Calculated properties

r2SCAN+U gives Rb₂FePu₃O₁₂ (C2/m) a μ_0M_s of 0.38 T.
DFT (r2SCAN) gives Hf₅Ru₆In (Immm) an optical absorption per unit volume of a small spherical particle in water between 400 and 700 nm of 9.4 μm²/μm³ and an optical absorption per unit volume of a small spherical particle in water between 700 and 1350 nm of 3.9 μm²/μm³.
DFT (r2SCAN) predicts that Ag₂Au₇Al₂ (Imm2) has an interband imaginary permittivity ε″ at 0.5 eV of 136, an interband imaginary permittivity ε″ at 0.75 eV of 74, an interband imaginary permittivity ε″ at 1 eV of 46, an interband imaginary permittivity ε″ at 1.25 eV of 30, an interband imaginary permittivity ε″ at 1.5 eV of 19 and an interband imaginary permittivity ε″ at 2 eV of 11.
hybrid DFT (HSE06) gives Ag₃Mn(PO₄)₂ (P-1) a calculated Eg^dir of 2.69 eV.
DFT (r2SCAN) predicts that Sr₂Ag₃In₆ (P-62m) (remark: metallic, and in good metals electrons carry most of the heat) has a ratio of bulk to shear moduli (K/G) of 2.50, a longitudinal acoustic velocity of 3.36 km/s, a shear sound velocity of 1.72 km/s, a mean acoustic wave velocity of 1.92 km/s, a Debye temperature of 192 K and a κ_min of 0.43 W m-1 K-1.
DFT (r2SCAN) predicts that CaIrGa₃Al (Pmma) has an electronic density of states N(EF) with SO coupling of 0.22 per eV per atom.
r2SCAN+rVV10 shifted to the HSE06 gap gives RbAu₂SbSe₄ (I222) a refractive index na at 589 nm of 3.46, a refractive index nb at 589 nm of 3.02 and a nc(589 nm) of 2.97.
DFT (r2SCAN) gives Ca₇Pd₄Sn₁₃ (P4/m) a free-carrier plasma frequency of 2.61 eV, a vF,rms of 4.06 ×10⁵ m/s, a product of electrical resistivity ρ and carrier mean free path λ of 31.1 ×10⁻¹⁶ Ω m², a smallest principal plasma frequency of 2.04 eV, a largest principal value of ωp of 3.48 eV and a best-axis ρλ of 18.2 ×10⁻¹⁶ Ω m².
r2SCAN+rVV10 predicts that K5Pa3Se8 (R-3m) has a net spin moment of 0.00 μB per atom.
r2SCAN+rVV10 predicts that C7H7CeN2O8 (P-1) has a width of the fully spin-polarized energy window below the VBM of 2.86 eV and an opposite-spin CBM relative to the overall CBM of 0.01 eV.
DFT (r2SCAN) gives ErRe₂ (P6₃/mmc) a free-carrier plasma frequency of 4.11 eV, a vF,rms of 4.15 ×10⁵ m/s, a product of electrical resistivity ρ and carrier mean free path λ of 13.1 ×10⁻¹⁶ Ω m², a smallest principal plasma frequency of 3.93 eV, a largest principal value of ωp of 4.45 eV and a best-axis ρλ of 10.9 ×10⁻¹⁶ Ω m².
r2SCAN+U predicts that CuCr₂O₅ (C2/c) has a Vzz at the Cu nucleus of -7.85 ×10²¹ V/m², a quadrupole asymmetry parameter for copper of 0.50, a magnitude of the Cu quadrupole coupling constant of 41.8 MHz, a highest zero-field quadrupole resonance frequency of the Cu nuclei of 21.7 MHz, a Vzz at the Cr nucleus of -3.24 ×10²¹ V/m² and a quadrupole asymmetry parameter for chromium of 1.
DFT (r2SCAN) gives Ce₂YbPdPt₂Sn₃ (Amm2) an absolute local spin moment on Ce including SOC of 0.87 μB and an absolute local spin moment on Yb including SOC of 0.16 μB.
DFT (r2SCAN) predicts that Cu₂AgAu₉ (P4/mmm) has a reflectance at 450 nm of 46 %, a reflectance at 550 nm of 57 %, a reflectance at 633 nm of 80 % and a reflectance at 650 nm of 84 %.
DFT (r2SCAN) gives In3Ga2Sn2 (C2/m) a D(EF) of 0.40 per eV per atom.
DFT (r2SCAN) predicts that ScHf₂AgN (P4/mmm) has an interband imaginary permittivity ε″ at 3 eV of 17 and an interband imaginary permittivity ε″ at 5 eV of 5.4.